hexagonal lanthanum sesquioxide, Sr–H complex (Sr_La–H_i), charge -1, spin 1/2, about Cs symmetry, nucleus: H with 6 O at 2.46 to 2.53 Å, 5 La at 2.70 to 2.79 Å and 1 Sr at 2.71 Å, part of the defect and with the most spin by HSE (remark: this charge is never the stable one) => smallest-magnitude principal value of the ¹H hyperfine tensor 1155 MHz, middle principal ¹H HFC value by magnitude 1155 MHz, largest-magnitude principal value of the ¹H hyperfine tensor 1162 MHz
hafnium zirconate (No. 7), Al–H complex (Al_Zr–H_i), polar orthorhombic phase, Hf and Zr in alternate (001) planes, charge +1, spin 1/2, about C1 symmetry, nucleus: H with 1 O at 0.98 Å and 1 Hf at 2.46 Å, part of the defect, 3.36 Å from the atom with the most spin by HSE (remark: a lower, rearranged state exists) => smallest-magnitude principal value of the ¹H hyperfine tensor -0.33 MHz, middle principal ¹H HFC value by magnitude -2.82 MHz, largest-magnitude principal value of the ¹H hyperfine tensor 3.91 MHz
cubic yttrium sesquioxide, Ge–H complex (Ge_Y–H_i), charge +1, spin 1/2, on the Y site with 6 O at a mean 2.28 Å, about C1 symmetry, nucleus: H with 1 O at 0.98 Å and 2 Y at 2.58 to 2.73 Å, part of the defect, 2.11 Å from the atom with the most spin by HSE (remark: this charge is never the stable one) => smallest-magnitude principal value of the ¹H hyperfine tensor 26.7 MHz, middle principal ¹H HFC value by magnitude -45.3 MHz, largest-magnitude principal value of the ¹H hyperfine tensor -46.5 MHz